ferroelectric orthorhombic HfO₂, point defect Ti_Hf, charge -1, spin 1/2, about C1 symmetry, nucleus: Hf with 7 O at 2.05 to 2.27 Å, 3.54 Å from the atom with the most spin
functional: DD-PBE0 on HSE06 geometries
remark: hardly checked against measurements for such a metal; the electron may be partly the host's own; the isotropic part lacks core polarization
¹⁷⁷Hf Fermi contact hyperfine interaction: 4.89 MHz
axial part (A∥ − A_iso)/2 of the ¹⁷⁷Hf hyperfine tensor: 0.20 MHz

HfZrO4 (Pc), Ta on Hf's site next to a vacancy of O, polar orthorhombic phase, Hf and Zr in alternate (001) planes, charge 0, spin 1/2, on the O site with 2 Hf and 2 Zr at a mean 2.19 Å, about C1 symmetry, nucleus: Zr with 6 O at 2.07 to 2.36 Å, 3.27 Å from the atom with the most spin
functional: PBEsol on HSE06 geometries
remark: not checked against measurements
CQ(⁹¹Zr): -18.8 MHz

zircon (ZrSiO₄), point defect N_O, charge +2, spin 1/2, about C1 symmetry, nucleus: Si with 4 O at 1.60 to 1.78 Å, 2.58 Å from the atom with the most spin
functional: r²SCAN on HSE06 geometries
remark: a lower, rearranged state exists
N↑ − N↓ in the atom's Voronoi cell: 0.011 electrons

MoSi₂ (I4/mmm, no. 139), free-standing (101) slab, 1.19 nm thick,, 12 atomic planes, both surfaces ending in Si 0.99 Å above the adjacent Mo plane as cut, ordered Cl overlayer adsorbed on the upper surface at a coverage of 7.4 atoms nm⁻²
functional: PBEsol on rescaled r²SCAN geometries
remark: this method missed its lab check on elements' work functions
work function Φ averaged over both faces: 4.57 eV

zinc-blende SiGe (F4̄3m, no. 216), point defect S_Si, an ordered alloy, charge +1, spin 1/2, about Td symmetry, nucleus: S with 4 Ge at 2.51 Å, part of the defect, 2.51 Å from the atom with the most spin
functional: r²SCAN on HSE06 geometries
remark: the isotropic part lacks core polarization
A_iso(³³S): 360 MHz
³³S axial hyperfine coupling constant b (where A∥ = a + 2b): 0.00 MHz

hexagonal GaN, Fe_Ga-O_N, charge 0, spin 2, about Cs symmetry, nucleus: Ga with 4 N at 1.91 to 1.96 Å, 3.2 Å from the atom with the most spin, mean of 2 alike
functional: PBEsol on HSE06 geometries
CQ(⁶⁹Ga): -8.40 MHz
N↑ − N↓ in the atom's Voronoi cell: 0.012 electrons

B1 MgO, Sc_Mg-V_Mg, ground-state structure at each charge state q
functional: HSEsol
remark: the supercell may bias an open shell's anisotropy; not checked against measurements
lowest eigenvalue of the elastic dipole tensor in charge state +1, with the Fermi level at the VBM (positive for lattice expansion): 4.5 eV
intermediate principal component of the defect elastic dipole in charge state +1, Fermi energy at the valence-band maximum, positive for a defect that expands the host: 5.3 eV
highest elastic dipole principal value for the defect with charge +1, Fermi level at the top of the valence band (expansion positive): 5.9 eV

extra F atom at an interstitial site near the amorphous HfO₂/amorphous InGaZn₄O₇ interface, 1.9 Å into the amorphous InGaZn4O7 from interface 1, bonded to 2 Zn at charge -1
functional: TASK
remark: one site in one model; shallow levels aren't counted; includes a wider rearrangement of the stack; the defect moves or rebonds away from this site
charge state stable throughout the band gap of amorphous InGaZn₄O₇: -1 e

C (Fd3̄m, no. 227), (111) cleavage through a layer of interstitial H, hydrogen sheet concentration 36.48/nm², equivalent to 2 in each primitive planar cell, neutral supercell, split at an interlayer distance of 1.54 Å
functional: DFT (r2SCAN)
remark: the guests by themselves already part the crystal
normal traction Tn at rigid opening δ = 0.25 Å: 0.44 GPa
normal traction Tn at rigid opening δ = 0.45 Å: 0.46 GPa
normal traction Tn at rigid opening δ = 0.65 Å: 0.46 GPa
normal traction Tn at rigid opening δ = 0.9 Å: 0.50 GPa
normal traction Tn at rigid opening δ = 1.4 Å: 0.33 GPa
normal traction Tn at rigid opening δ = 2.2 Å: 0.15 GPa

amorphous multicomponent oxide with In, Ga and Zn cations in a mole ratio of 2:3:1, O atom (neighbours Ga at 1.98 Å (which has 5 O), Zn at 2.04 Å (4 O), In at 2.09 Å (5 O), In at 2.21 Å (6 O)), defect-free, melt-quenched sample 8, broadened by 1 eV, energy scale aligned to the experimental peak of ZnO
functional: r²SCAN with a full core hole
remark: such values missed their lab check; a learned potential made the glass
oxygen K-edge XAS onset (0.25 Mb cross-section threshold): 531.64 eV
absorption-weighted mean photon energy ⟨E⟩ at the O K edge from 528 to 548 eV: 538.96 eV
X-ray absorption peak energy Ep (O K edge, 1st of 3 peaks): 534.5 eV
photon energy of O K-edge absorption peak 2 of 3: 539.1 eV
position of the 3rd of 3 oxygen K-edge X-ray absorption peaks: 546.3 eV

S_Se–V_Se complex with the vacancy across the layer in free-standing monolayer 2H-WSe₂
functional: r²SCAN+rVV10
remark: such values missed their lab check
acceptor ionization energy (-/0): 1.53 eV
trap depth Ec − Et (-/0): 0.17 eV
ε(0/-1) vs. vacuum: -3.81 eV

Cl_O defect in a-In-Ga-O (In/Ga = 3/1), mean value over the sites
functional: DFT (r2SCAN)
remark: a learned potential made the glass; not checked against measurements
ΔE for filling V_O with ½Cl₂ (q = +2 → +1, EF = E_CBM, negative if favorable): -1.14 eV

Zn₇MgSe₈ (F4̄3m, no. 216), point defect Naᵢ, alloy with an ordered atomic arrangement
functional: DD-RSH-CAM + a hydrogenic model with r²SCAN's band mass
remark: a lower state may be missing; this method missed its lab check
trap level Et − Ev (0/+): 3.18 eV
donor ionization energy (0/+): 0.02 eV

β-Si3N4 (P63/m), C on N's site next to interstitial H, on the N site with 3 Si neighbours at a mean 1.74 Å, net spin 1 μB at charge -1 and 0 μB at charge -2, in a metastable form at charge -1
functional: DD-r²SCAN
remark: one charge is never the lowest (negative U); the pair isn't bound at some charges; such values missed their lab check
vertical defect-to-conduction-band transition energy, initial charge -2: 4.62 eV
Eem for hole capture at q = -2 (vertical, if radiative): 2.33 eV

gaseous GaH2(OiPr), name: dihydrido(isopropoxo)gallium
functional: binary-encounter-Bethe (BEB) theory on G0W0 levels//ωB97X-D3(BJ)
remark: not checked against measurements
position of the maximum in the electron ionisation cross-section: 78 eV

normal Si-Si bond with an extra F atom near the interface of SiO₂ on the (001) face of relaxed Si₀.₂₅Ge₀.₇₅, located in Si₀.₂₅Ge₀.₇₅, interface 2 at a distance of 0.7 Å
functional: DFT (r2SCAN)
remark: one site in one model; the passivant doesn't stay bonded at the defect; the defect moves or rebonds away from this site; not checked against measurements
Eb (>0 bound) vs. interstitial F at 8.6 Å in Si₀.₂₅Ge₀.₇₅, EF = E_VBM(Si₀.₂₅Ge₀.₇₅): 1.40 eV
F trapping energy relative to the F interstitial 8.6 Å into Si₀.₂₅Ge₀.₇₅ (positive = bound), EF at the gap center of Si₀.₂₅Ge₀.₇₅: 1.40 eV
energy to release F into an interstitial site 8.6 Å into Si₀.₂₅Ge₀.₇₅, Fermi level at the Si₀.₂₅Ge₀.₇₅ conduction-band minimum: 1.40 eV